| crystal | symmetry | theory | cell volume per atom [Å3/atom] |
|---|---|---|---|
| LaScZn6 | No. 123 | r2SCAN meta-GGA | 18.0 |